Computed values

Task: estimate the PBEsol on HSE06 geometries result for the (Au(Si)–Se(Si)) defect complex in diamond cubic Si (charge +1, spin 1, about C3v symmetry, nucleus: Si with 4 Si at 2.35 to 2.36 Å, 7.71 Å from the atom with the most spin, mean of 6 alike) (remark: the ground state is unsure; the isotropic part lacks core polarization).
Answer: isotropic ²⁹Si hyperfine coupling a -3.66 MHz and axial ²⁹Si hyperfine coupling b (A∥ = a + 2b) -1.18 MHz

Q: What does optB88-vdW//rev-vdW-DF2 give for the C2H5 adsorbate on Mo(110) precovered with ethylcyclopentadienyl at an areal density of 2.3 nm⁻² (surface cell area 1.75 nm²) (remark: the same calculation in rev-vdW-DF2 missed its lab check on clean surfaces)?
A: The formation energy (against CH4(g) and H2(g)) is 0.94 eV.

Task: estimate the r2SCAN + T-matrix and Boltzmann transport result for the Zr(Al) defect in AlSb [F-43m, cubic] (charge +1, defect conc. 1E20 cm-3, w/o free-carrier scattering) (remark: this method missed its lab check on dopants that give free carriers; the defect's scattering is probably a little low).
Answer: lattice thermal conductivity at 300 K (free paths limited by boundaries to 20 nm) 4.27 W/(m K), lattice thermal conductivity at 300 K (free paths limited by boundaries to 100 nm) 8.52 W/(m K) and lattice thermal conductivity at 300 K (free paths limited by boundaries to 1000 nm) 14.6 W/(m K)

Q: What does r2SCAN on r2SCAN+rVV10 geometries give for a surface W atom (bonded to 10 W, and to Cl and Zr of the adsorbate; 0.1 Å above the adsorbate-free surface's top heavy atom; one of 4 alike) beside intact adsorbed ZrCl4 on bare W(110) slab (adsorbed at an areal density of 0.88/nm²) (remark: partly dissociated, with a bond stretched by over 18%)?
A: The Bader charge of W (ground state) is 0.09 e, the Bader charge of W (with the core hole, counting its charge) is -0.50 e and the range of the initial-state W 4f7/2 shifts over the like atoms (highest less lowest) is 0.36 eV.

Q: What does PBEsol on HSE06 geometries give for the Pt(Hf) defect in ordered Hf0.5Zr0.5O2 [Pc, monoclinic] (polar orthorhombic phase, Hf and Zr in alternate (001) planes, charge -3, spin 1/2, about C1 symmetry, nucleus: O with 1 Hf at 1.99 Å, 1 Zr at 2.07 Å and 1 Pt at 2.26 Å, 2.26 Å from the atom with the most spin) (remark: this charge is never the stable one)?
A: The isotropic ¹⁷O hyperfine coupling a is -85.3 MHz, the axial ¹⁷O hyperfine coupling b (A∥ = a + 2b) is -22.6 MHz, the quadrupole coupling eQVzz/h of ¹⁷O is -3.87 MHz and the net spin on the atom (in its Voronoi cell) is 0.150 electrons.

Q: What does optB88-vdW//rev-vdW-DF2 give for the dissociation of adsorbed Al(CH3CH(CH2)CH3)2Cl into adsorbed Al(CH3CH(CH2)CH3)2 and adsorbed Cl on Al/Cu-terminated η2-CuAl(001), indexed with b < c < a (remark: this method puts whole depositions too far uphill)?
A: The reaction energy (each species adsorbed separately) is 0.25 eV.

Q: What does r2SCAN give for the Ta(Si) defect in TiSi2 [Cmcm, orthorhombic] (most stable of the symmetry-inequivalent sites)?
A: The Bader charge of Ta is 0.42 e, the magnetic moment of Ta is 0 μB, the relaxation volume is 9.8 Å³, the shortest Ta-Si distance is 2.62 Å and the shortest Ta-Ti distance is 2.67 Å.

Task: estimate the HSE06 result for V_O in a-Sn-Zn-O (Sn:Zn = 2:1) (site-averaged (6 sites), O site coordinated by 2 Sn + 1 Zn, E_F = E_CBM, reference ½O2) (remark: a learned potential made the glass; not checked against measurements).
Answer: formation energy (charge +2) 2.22 eV